Computed values

rock-salt lead monotelluride, +1% biaxial strain in the (001) plane, other dimensions held / PBE0@PBE / calculated smallest direct gap: 1.637 eV; vs measured: unstrained PbTe (rocksalt, Fm-3m): smallest direct gap 0.32 eV (300 K, direct)
Fe2CoMn (P4/mmm) / PBEsol / density: 9.414 g/cm³ / mean distance to the nearest neighbour: 2.411 Å / lattice constant a: 3.421 Å / lattice constant c: 3.399 Å / mean distance from the Mn site to its 12 nearest neighbours: 2.414 Å
trigonal Sc₂CS (P3m1) / PBEsol / bulk modulus: 83 GPa
trigonal TiWN₂ (titanium tungsten nitride) (P3̄m1), at 15 GPa / LAK / density of states within about 0.2 eV of the Fermi level: 0.177 states/eV per atom